Calculated properties

- pristine Ru(0001), reaction Hf(NEtMe)4 → C12H31HfN4* + H* (by C-H scission; Hf(NEtMe)4 = tetrakis(ethylmethylamido)hafnium) at a full inhibitor layer of (dimethylamino)trimethylsilane (bound by SiMe3(NMe2) → SiC5H14N* + ½ H2; 1.9 per nm²), less one molecule per cell,, 1.57 nm² cell, gas at 10 Pa: transition-state theory on optB88-vdW//r²SCAN+rVV10 (remark: not checked against measurements; an unconfirmed saddle; the inhibitors move aside, over an unknown barrier; with estimated vibrations) kB T² d ln k/dT for the reaction from the adsorbed state at 250 °C 0.50 eV, log10 of the forward rate constant from the adsorbed state (s⁻¹) at 250 °C 8.2, log10(k_−1/s⁻¹) for the reverse step at 250 °C 5.6, log10 of the reaction probability per surface collision at 250 °C 0.0
- tellurium at the Σ5 (310)[001] symmetric tilt grain boundary in fcc silver, one solute atom per 1.07 nm²: PBEsol (remark: the same calculation in r2SCAN missed its lab check) solute binding energy at the most stable site relative to a substitutional site in bulk Ag, negative if bound -0.69 eV
- substitutional Cl at the O site in a-InGaZnO with In:Ga:Zn = 2:3:1, charge +1, as a chloride ion, with Cl bonded to Ga at 2.44 Å, In at 2.68 Å, In at 2.81 Å, In at 2.84 Å: r2SCAN (remark: a learned potential made the glass) highest defect-mode frequency in the harmonic, fixed-host approximation 250 1/cm, Bader partial charge on that chlorine -0.69 e
- amorphous SiO2 with 4.1 OH per nm², reaction O-H* + HfCp2Me2 → O-Hf(C5H5)2Me* + CH4 (HfCp2Me2 = bis(cyclopentadienyl)dimethylhafnium) at a full inhibitor layer of acetic acid (bound by AcOH + OH* → C2H3O2* + H2O; 3.4 per nm²), less one molecule per cell,, 1.45 nm² cell, gas at 10 Pa: transition-state theory on rev-vdW-DF2//r²SCAN+rVV10 (remark: not checked against measurements; one patch of a glass that a learned potential made; the slab has a lower form; with estimated vibrations) kB T² d ln k/dT for the reaction from the adsorbed state at 250 °C 0.60 eV, log10 of the forward rate constant from the adsorbed state (s⁻¹) at 250 °C 6.4, log10(k_−1/s⁻¹) for the reverse step at 250 °C -6.8, log10 of the reaction probability per surface collision at 250 °C -5.8
- InGaZnO4 with an amorphous structure, O atom (bonded to 1 In, 1 Ga and 2 Zn; 3.12 Å from the defect) at interstitial H (charge -1; as a hydroxyl; nearest metals Zn at 2.4 Å, Zn at 2.4 Å, Zn at 2.4 Å, Zn at 2.9 Å and Zn at 3.0 Å): HSE06 on r²SCAN geometries (remark: such values missed their lab check; a learned potential made the glass; metals trap two of the electrons, and in HSE06 such forms are almost never as stable as charge +1; includes a lasting rearrangement of the glass) C_Q (e²qQ/h) of ¹⁷O -3.88 MHz
- O_i defect in amorphous In-Ga-Zn oxide, cation ratio In:Ga:Zn = 3:1:1, at a site where it rests at charge 0 as a peroxide ion, with O bonded to Ga at 1.97 Å, In at 2.19 Å, and O bonded to Zn at 2.01 Å, In at 2.20 Å: HISS (remark: a learned potential made the glass; not checked against measurements, and a related check on crystals missed; a single hole may be bound too weakly; one site in one model; a lower form of another sort isn't counted) effective correlation energy U_eff -1.51 eV
- Si(110):H (1 H per top Si), etch step (*Si)(*SiH)2SiH + HF(g) → (*SiH)2SiHF + *SiH (HF breaking the Si-Si back bond), 1.25 nm² cell: HSE06-D3(BJ)//r²SCAN+rVV10 (remark: r2SCAN+rVV10 missed its lab check on barriers) activation energy Ea with respect to the adsorbed reactant state 1.97 eV, E(TS) − E(separated reactants) 1.84 eV, reverse barrier 2.27 eV
- N on Si's site near the interface of pseudomorphic Si0.75Ge0.25 on Si(001), 3.7 Å into the Si from interface 1: TASK (remark: one site in one model; one charge is only metastable; the same calculation in HSE06 missed its lab check) +1/0 CTL relative to the Si0.75Ge0.25 VBM -0.11 eV
- single Al_Si defect 1.4 Å beneath the Si-terminated NiSi2(111) surface: rev-vdW-DF2 Δz of Al from the topmost clean-surface atoms (positive outward) -1.45 angstrom, off-centre displacement of the aluminum atom 0.01 angstrom, shortest d(Al–Ni) 2.38 angstrom, shortest d(Al–Si) 2.65 angstrom, Bader charge of the aluminum atom 1.96 e, maximum host-atom displacement Δr_max 0.07 angstrom
- neutral Pd atom interacting with a neutral W atom in vacuum, lowest electronic state found, spin-unrestricted: scalar-relativistic LDA (remark: unlike r2SCAN's) Nα − Nβ at R = 1.3 Å 2, Nα − Nβ at R = 1.6 Å 2
- F-loss channel forming GeFCl2⁻ in DEA to gaseous GeF2Cl2: B2GP-PLYP-D3(BJ)//ωB97X-D3(BJ) (remark: not checked against measurements) thermodynamic energy threshold E_thr at 0 K 1.37 eV
- a-InZnO (In:Zn = 1:3), O atom (bonded to 1 In and 3 Zn; 2.81 Å from the defect) at an O vacancy holding one H (charge +1; as H on metal; the missing O was bonded to 2 In and 2 Zn; nearest metals Zn at 1.8 Å, Zn at 2.3 Å, In at 2.5 Å, In at 2.6 Å and Zn at 2.8 Å): HSE06 on r²SCAN geometries (remark: such values missed their lab check; a learned potential made the glass) C_Q (e²qQ/h) of ¹⁷O 1.01 MHz